{"compound": "Si", "system": "N_{Si}–Vac_{Si} complex, charge +1, atom: Si with 1 N at 1.84 Å and 3 Si at 2.37 to 2.42 Å, 1.8 Å from the defect", "method": "r²SCAN ΔSCF", "remark": "such values missed their lab check; one k-point can split like atoms by about 0.3 eV; the frozen core may make Si's shifts 10 to 20% too large", "Si 2p core-level binding energy shift from the defect-free crystal [eV]": 1.13, "initial-state contribution to the Si 2p core-level shift relative to the perfect crystal [eV]": 1.03, "screening contribution to the Si 2p binding-energy shift with respect to the pristine crystal [eV]": 0.10}
{"compound": "SiO2 on Si(001) (model 3)", "system": "Si atom (bonded to 3 Si at 2.35 to 2.49 Å; 2.0 Å from the defect's centre; 7.8 Å into the Si from the interface) at a Si vacancy (charge 0; 8.8 Å into the Si from the interface) in a stack", "method": "PBEsol ΔSCF on HSE06 geometries", "remark": "atoms' shifts narrowly missed their lab check; one small model of the interface; the frozen core made Si's shifts 12% too large in test molecules; not converged with the cell's size", "Si 2p BE shift vs. the same atom without the defect [eV]": -0.04, "Si 2p core-level shift in the initial-state approximation, with respect to the same atom in the absence of the defect [eV]": 0.38}